Formula, Space group, Case, Theory, Result
MgH₄ZnO₄, #10, -2.4% equibiaxial strain in (100), PBE+D3(BJ), E_strain 6.873 meV atom⁻¹; mean in-plane stress σ∥ (positive = tensile) -5.338 GPa
YVCoAu, #38, -, SevenNet-0 (machine-learned potential), heat of formation -0.04 eV atom⁻¹
Al₄As₃Sb, #160, under 4 GPa, DFT-PBE, lowest zone-centre optic mode frequency (negative when imaginary) 44.43 cm⁻¹
Ga2AlP2As, P3m1, -1.2% biaxial strain in the (0001) plane, HSE06@PBE, computed smallest valence-to-conduction band gap at the same k-point 2.132 eV